Calculated properties

We ran DFT-PBEsol on Na3AsS4 in I-43m (on the lattice of Na3PS4) and found that its nearest-neighbor distance averaged over all atoms is 2.430 Å and its average As-site bond length (4 nearest neighbors) is 2.189 Å.
When PdNi3Si4 in Pm (-3% isotropic strain within the (001) plane) is calculated with DFT-PBE, the density of states within about 0.2 eV of the Fermi energy is 0.311 states/eV per atom.
When ZrTi7N8 in C2/m is calculated with vdW-DF-C09 (remark: doubtful: it includes the strain energy of another functional's geometry), the formation enthalpy is -2.28 eV per atom.
When GaAlSb2 in R3m (-4.5% uniaxial strain along [11-20], other dimensions held) is calculated with DFT-PBEsol (remark: doubtful: the gap is so narrow that the bands may be inverted), the direction-averaged hole mass mh (harmonic mean) is 0.082 m₀.